Simulation summary

r2SCAN+rVV10, averaged at 300 K run on ZnTe (zinc telluride) (space group P6_422, No. 181) finished: average hole effective mass = 0.32 m₀; vs measured: ZnTe (zincblende, F-43m): hole mass = 0.68 m_e (300 K)